According to DD-r2SCANH, Y3AlIn2O9 in Cc, no. 9 has a computed band gap of 5.20 eV.

At the vdW-DF-C09 level, Ba6SSe3Te2 in C2/m shows a computed band gap of 2.06 eV.

At the HSE06 level, elpasolite cesium silver bismuth chloride shows a computed band gap of 2.82 eV. Experimentally, it has a band gap of 2.77 eV (elpasolite (double perovskite), powder, indirect).

According to PBEsol, Mg2ZnIn2Se6 in P1, no. 1 has a computed band gap of 0.94 eV.